DFT results

GeSb2Te4 (GST124) (R3m) / rev-vdW-DF2 / theoretical width of the largest electronic gap close to EF 0.219 eV / theoretical energy gap between occupied and unoccupied states 0.219 eV